Computed values

Q: What does r2SCAN+rVV10 give for the reaction B-C + NH3 → B-NH2 + H-C of one molecule with one B-C bond in amorphous SiBCN with 8% H (modelled as Si28B24N54C8H10) (at one 1.72 Å bond picked for a low transition state, with the attacked B bonded to 1 N and 2 C, and the leaving C to 4 B at angles of 87°, 109° and 119° to the bond, in the product) (remark: the glass is a bond-switching model)?
A: The distance between the attacked B and the leaving C is 2.93 angstrom, the distance of the molecule's nitrogen atom from the attacked boron atom is 1.41 angstrom, the distance of the transferred hydrogen atom from the molecule's nitrogen atom is 2.22 angstrom and the separation between the departing carbon and the hydrogen being transferred is 1.11 angstrom.